[DFT-r2SCAN] monoclinic AuCrSe4 (P2/m, no. 10): G-modulus = 30.5 GPa, Young's modulus E = 74.1 GPa, Poisson's ratio ν = 0.22, calculated density = 6.89 g/cm^3, bulk modulus = 40.8 GPa, universal elastic anisotropy index = 0.78
[r2SCAN+rVV10] monoclinic C14H8Se2 (P21/c, no. 14): G-modulus = 5.1 GPa, Young's modulus E = 13.3 GPa, Poisson's ratio ν = 0.30, calculated density = 2.03 g/cm^3, bulk modulus = 10.8 GPa, universal elastic anisotropy index = 5.6
[r2SCAN+rVV10] triclinic C14H12Cl2N2O (P-1, no. 2): G-modulus = 4.6 GPa, Young's modulus E = 12.4 GPa, Poisson's ratio ν = 0.34, calculated density = 1.52 g/cm^3, bulk modulus = 12.2 GPa, universal elastic anisotropy index = 3.3
[DFT-r2SCAN] triclinic Hf7TiO16 (P-1, no. 2): G-modulus = 97.0 GPa, Young's modulus E = 251 GPa, Poisson's ratio ν = 0.29, calculated density = 9.49 g/cm^3, bulk modulus = 192 GPa, universal elastic anisotropy index = 0.59
[r2SCAN+rVV10] orthorhombic Sr2ZnBiSb (Cmc21, no. 36): G-modulus = 21.0 GPa, Young's modulus E = 52.9 GPa, Poisson's ratio ν = 0.26, calculated density = 5.82 g/cm^3, bulk modulus = 35.0 GPa, universal elastic anisotropy index = 0.89
[DFT-r2SCAN] tetragonal ScWRh6 (P4/mmm, no. 123): G-modulus = 147 GPa, Young's modulus E = 369 GPa, Poisson's ratio ν = 0.26, calculated density = 12.2 g/cm^3, bulk modulus = 251 GPa, universal elastic anisotropy index = 0.40
[DFT-r2SCAN] tetragonal Na5Nd4Ge4O16F (I-4, no. 82): G-modulus = 39.6 GPa, Young's modulus E = 104 GPa, Poisson's ratio ν = 0.31, calculated density = 5.06 g/cm^3, bulk modulus = 92.2 GPa, universal elastic anisotropy index = 0.09
[DFT-r2SCAN] orthorhombic La4SiO2 (Cmcm, no. 63): G-modulus = 41.8 GPa, Young's modulus E = 107 GPa, Poisson's ratio ν = 0.28, calculated density = 6.43 g/cm^3, bulk modulus = 80.6 GPa, universal elastic anisotropy index = 0.09